Within r2SCAN+rVV10, triclinic K$_2$VSe$_2$S (P$\bar{1}$) is found to have a K 3p orbital occupancy per atom of 6.0, a VBM-referenced center of mass of the occupied K 3p partial DOS of -13.84 eV, a V 3d orbital occupancy per atom of 3.8, a VBM-referenced center of mass of the occupied V 3d partial DOS of -2.39 eV, a Se 4p orbital occupancy per atom of 4.9 and a VBM-referenced center of mass of the occupied Se 4p partial DOS of -2.16 eV.
monoclinic CaBeNbN$_3$ (P2$_1$/m) was studied in r²SCAN, where its Nb 4d orbital occupancy per atom equals 2.8, its VBM-referenced center of mass of the occupied Nb 4d partial DOS equals -3.76 eV, its N 2p orbital occupancy per atom equals 4.3 and its VBM-referenced center of mass of the occupied N 2p partial DOS equals -2.62 eV.
Within r²SCAN, YNi5Ge3 (Pnma) is found to have an Y 4d orbital occupancy per atom of 2.3, a centroid of the occupied Y 4d PDOS (E$_F$ = 0) of -3.06 eV, a Ni 3d orbital occupancy per atom of 8.9, a centroid of the occupied Ni 3d PDOS (E$_F$ = 0) of -2.12 eV, a Ge 4s orbital occupancy per atom of 1.4 and a centroid of the occupied Ge 4s PDOS (E$_F$ = 0) of -9.63 eV.
Ba2ZnB6O12 (P-1) was studied in r²SCAN, where its O 2p orbital occupancy per atom equals 5.0 and its VBM-referenced center of mass of the occupied O 2p partial DOS equals -3.27 eV.
orthorhombic V$_2$GaSn$_2$ (Cmce) was studied in r²SCAN, where its Sn 5s orbital occupancy per atom equals 1.4, its centroid of the occupied Sn 5s PDOS (E$_F$ = 0) equals -7.59 eV, its Sn 5p orbital occupancy per atom equals 2.7 and its centroid of the occupied Sn 5p PDOS (E$_F$ = 0) equals -3.52 eV.
Within r²SCAN, FeRh12B6 (Im-3) is found to have a Fe 3d orbital occupancy per atom of 6.3, a centroid of the occupied Fe 3d PDOS (E$_F$ = 0) of -4.16 eV, a Rh 4d orbital occupancy per atom of 8.2, a centroid of the occupied Rh 4d PDOS (E$_F$ = 0) of -3.10 eV, a B 2p orbital occupancy per atom of 2.3 and a centroid of the occupied B 2p PDOS (E$_F$ = 0) of -5.53 eV.
hexagonal Ti$_3$Rh$_2$Sn$_3$ (P$\bar{6}$2m) was studied in r²SCAN, where its Sn 5p orbital occupancy per atom equals 2.9 and its centroid of the occupied Sn 5p PDOS (E$_F$ = 0) equals -3.56 eV.
monoclinic Cu$_3$Zn$_2$ (C2/m) was studied in r²SCAN, where its Cu 3d orbital occupancy per atom equals 9.8, its centroid of the occupied Cu 3d PDOS (E$_F$ = 0) equals -3.28 eV, its Zn 3d orbital occupancy per atom equals 10 and its centroid of the occupied Zn 3d PDOS (E$_F$ = 0) equals -7.77 eV.
Y2Te4SO14 (P-1) was studied in r²SCAN, where its S 3p orbital occupancy per atom equals 1.2, its VBM-referenced center of mass of the occupied S 3p partial DOS equals -6.19 eV, its O 2p orbital occupancy per atom equals 5.0 and its VBM-referenced center of mass of the occupied O 2p partial DOS equals -2.56 eV.
rhombohedral Ca$_2$NiAl$_3$ (R$\bar{3}$m) was studied in r²SCAN, where its Ni 3d orbital occupancy per atom equals 8.9, its centroid of the occupied Ni 3d PDOS (E$_F$ = 0) equals -1.56 eV, its Al 3p orbital occupancy per atom equals 2.7 and its centroid of the occupied Al 3p PDOS (E$_F$ = 0) equals -2.60 eV.
orthorhombic La$_5$RhGa$_2$ (Pbam) was studied in r²SCAN, where its La 5d orbital occupancy per atom equals 2.1, its centroid of the occupied La 5d PDOS (E$_F$ = 0) equals -1.48 eV, its La 4f orbital occupancy per atom equals 0.1, its centroid of the occupied La 4f PDOS (E$_F$ = 0) equals -1.33 eV, its Rh 4d orbital occupancy per atom equals 8.2 and its centroid of the occupied Rh 4d PDOS (E$_F$ = 0) equals -2.90 eV.
tetragonal BaYAg$_2$ (P4/mmm) was studied in r²SCAN, where its Ba 5p orbital occupancy per atom equals 6.0, its centroid of the occupied Ba 5p PDOS (E$_F$ = 0) equals -14.28 eV, its Y 4d orbital occupancy per atom equals 2.2, its centroid of the occupied Y 4d PDOS (E$_F$ = 0) equals -1.86 eV, its Ag 4d orbital occupancy per atom equals 9.8 and its centroid of the occupied Ag 4d PDOS (E$_F$ = 0) equals -5.09 eV.
Within r²SCAN, cubic ScPdCu$_4$ (F$\bar{4}$3m) is found to have a Sc 3d orbital occupancy per atom of 1.9, a centroid of the occupied Sc 3d PDOS (E$_F$ = 0) of -2.47 eV, a Pd 4d orbital occupancy per atom of 9.4, a centroid of the occupied Pd 4d PDOS (E$_F$ = 0) of -2.91 eV, a Cu 3d orbital occupancy per atom of 9.7 and a centroid of the occupied Cu 3d PDOS (E$_F$ = 0) of -3.24 eV.
orthorhombic Y$_6$MgNi$_2$ (Immm) was studied in r²SCAN, where its Y 4d orbital occupancy per atom equals 2.2, its centroid of the occupied Y 4d PDOS (E$_F$ = 0) equals -1.30 eV, its Ni 3d orbital occupancy per atom equals 8.9 and its centroid of the occupied Ni 3d PDOS (E$_F$ = 0) equals -2.02 eV.
Within r²SCAN, monoclinic Ni$_2$FeSe$_4$ (C2/m) is found to have a Ni 3d orbital occupancy per atom of 8.6, a centroid of the occupied Ni 3d PDOS (E$_F$ = 0) of -2.58 eV, a Fe 3d orbital occupancy per atom of 6.4, a centroid of the occupied Fe 3d PDOS (E$_F$ = 0) of -3.72 eV, a Se 4p orbital occupancy per atom of 4.6 and a centroid of the occupied Se 4p PDOS (E$_F$ = 0) of -3.72 eV.
Within r2SCAN+rVV10, C7H5ON (P-1) is found to have a N 2p orbital occupancy per atom of 3.5 and a VBM-referenced center of mass of the occupied N 2p partial DOS of -3.63 eV.
tetragonal TaRu$_5$Ga$_4$ (P4/mmm) was studied in r²SCAN, where its Ga 4p orbital occupancy per atom equals 2.0 and its centroid of the occupied Ga 4p PDOS (E$_F$ = 0) equals -3.98 eV.
tetragonal SrNi$_2$GeP (I4mm) was studied in r²SCAN, where its Ni 3d orbital occupancy per atom equals 8.9, its centroid of the occupied Ni 3d PDOS (E$_F$ = 0) equals -2.23 eV, its Ge 4s orbital occupancy per atom equals 1.6, its centroid of the occupied Ge 4s PDOS (E$_F$ = 0) equals -9.04 eV, its Ge 4p orbital occupancy per atom equals 3.3 and its centroid of the occupied Ge 4p PDOS (E$_F$ = 0) equals -3.22 eV.
Within r²SCAN, orthorhombic Mg$_3$PdAg (Cmcm) is found to have a Pd 4d orbital occupancy per atom of 9.7, a centroid of the occupied Pd 4d PDOS (E$_F$ = 0) of -3.08 eV, an Ag 4d orbital occupancy per atom of 9.9 and a centroid of the occupied Ag 4d PDOS (E$_F$ = 0) of -5.54 eV.
La2CuZn4Si3 (P-4m2) was studied in r²SCAN, where its La 5d orbital occupancy per atom equals 2.6, its centroid of the occupied La 5d PDOS (E$_F$ = 0) equals -2.79 eV, its La 4f orbital occupancy per atom equals 0.2, its centroid of the occupied La 4f PDOS (E$_F$ = 0) equals -1.99 eV, its Cu 3d orbital occupancy per atom equals 9.8 and its centroid of the occupied Cu 3d PDOS (E$_F$ = 0) equals -3.05 eV.
Within r2SCAN+U, tetragonal Bi$_2$ZnMnO$_6$ (P4mm) is found to have a Mn 3d orbital occupancy per atom of 4.8, a VBM-referenced center of mass of the occupied Mn 3d partial DOS of -4.06 eV, an O 2p orbital occupancy per atom of 5.0 and a VBM-referenced center of mass of the occupied O 2p partial DOS of -3.02 eV.
Within r2SCAN+U, triclinic Mn$_2$O(PO$_4$) (P$\bar{1}$) is found to have a Mn 3d orbital occupancy per atom of 5.0, a VBM-referenced center of mass of the occupied Mn 3d partial DOS of -3.37 eV, a P 3p orbital occupancy per atom of 1.0, a VBM-referenced center of mass of the occupied P 3p partial DOS of -6.44 eV, an O 2p orbital occupancy per atom of 5.1 and a VBM-referenced center of mass of the occupied O 2p partial DOS of -4.17 eV.
tetragonal Ni$_2$RuGa$_3$ (P4/mmm) was studied in r²SCAN, where its Ni 3d orbital occupancy per atom equals 8.9, its centroid of the occupied Ni 3d PDOS (E$_F$ = 0) equals -2.22 eV, its Ru 4d orbital occupancy per atom equals 7.6, its centroid of the occupied Ru 4d PDOS (E$_F$ = 0) equals -2.42 eV, its Ga 4s orbital occupancy per atom equals 1.0 and its centroid of the occupied Ga 4s PDOS (E$_F$ = 0) equals -7.86 eV.
Within r2SCAN+rVV10, LaAuSb2 (I4/mmm) is found to have a Sb 5s orbital occupancy per atom of 1.6, a centroid of the occupied Sb 5s PDOS (E$_F$ = 0) of -9.30 eV, a Sb 5p orbital occupancy per atom of 3.5 and a centroid of the occupied Sb 5p PDOS (E$_F$ = 0) of -2.72 eV.